Calculations on Ca3Ag2Zn(103) (P4/mmm) (terminated by Ca3Ag2Zn over Ca3Ag2Zn) with r²SCAN yield an E_vac − E_F of 2.90 eV.

With r2SCAN with HSE06 band edges, we obtain for CdBeS2 (I-42d) a p-type doping limit above the VBM of -0.12 eV and an E_C − E_F at the n-type dopability limit of 0.41 eV.

With r²SCAN, we obtain for the (110) surface of CoPt3 (Pm-3m) (ending in CoPt over 2 Pt and, on the other side, ending in 2 Pt over CoPt) a surface energy averaged over both terminations of 2.15 J m-2 and a tensile surface stress averaged over both faces and all in-plane directions of 2.0 N/m.

With HSE06, we obtain for ReO3-type aluminium fluoride(110) (terminated by half a layer of F over AlF, from the bulk band edges) an E_vac − E_CBM of 4.07 eV.

With r²SCAN, we obtain for Ca5Si2N6(11-2) (C2/m) (terminated by Ca over Ca2N2) an outward relaxation of surface Ca atoms relative to the slab center of -0.14 Å.

Calculations on a defect pair of nitrogen replacing oxygen and an aluminum-site vacancy (N_O–V_Al) in α-aluminum oxide (R-3c) with HSE06 (remark: N_O–v_Al(+1) can rearrange into a lower defect; N_O–v_Al can rearrange into a lower defect; v_Al can rearrange into a lower defect) yield a binding energy E_b ((N_O–V_Al)^{•} formed from N_O^{•} + V_Al^{×}, energy cost of separating the pair) of 4.72 eV.

Calculations on bismuth tetroxide (P4_2/mnm) with r²SCAN yield a density of states at the Fermi energy including spin-orbit interaction of 0.35 per eV per atom.

Calculations on zirconium replacing yttrium (Zr_Y) in YZnAsO (P4/nmm) (at the allowed chemical potentials that minimize its formation energy) with r2SCAN with HSE06 band edges (remark: further charges may be stable) yield a defect formation energy ΔH_D,q (q = +1, E_F = E_V) of 0.02 eV and a defect formation energy ΔH_D,q (q = 0, E_F = E_V) of 1.15 eV.

With r2SCAN with HSE06 band edges, we obtain for lithium in an interstitial position (Li_i) in gallium iodate (P6_3) (at the chemical potentials of the host's decomposition phases) (remark: further charges may be stable) a defect formation energy ΔH_D,q (q = +1, E_F = E_V) of -2.39 eV and a defect formation energy ΔH_D,q (q = 0, E_F = E_V) of 1.15 eV.

With r2SCAN with HSE06 band edges, we obtain for chlorine replacing sulfur (Cl_S) in AgPS (Pnma) (at the allowed chemical potentials that minimize its formation energy) a defect formation energy ΔH_D,q (q = +1, E_F = E_V) of 0.69 eV, a defect formation energy ΔH_D,q (q = 0, E_F = E_V) of 1.39 eV and a defect formation energy ΔH_D,q (q = -1, E_F = E_V) of 1.55 eV.

Calculations on V migration by the vacancy mechanism in Ta (Im-3m) (bcc, on Ta's site, paired with a vacancy of Ta) with r²SCAN yield a migration energy (E_m) for three-dimensional transport of 1.04 eV, a highest saddle-point energy for solute jumps of 1.04 eV, a diffusivity activation energy E_A of 3.90 eV, a vacancy formation energy E_f of 3.05 eV and a solute-vacancy binding energy (positive = attractive) of 0.18 eV.

With r²SCAN, we obtain for a defect pair of oxygen replacing carbon and oxygen replacing carbon (O_C–O_C) in 3C-silicon carbide an energy of the lowest-lying structure found with net charge +4 and pair distance 4.36 Å, referenced to the closest pair of -0.40 eV.